LDA predicts that the zinc-blende InN(110) surface (8.9 Å thick film) has a specific surface energy of 1.63 J m⁻².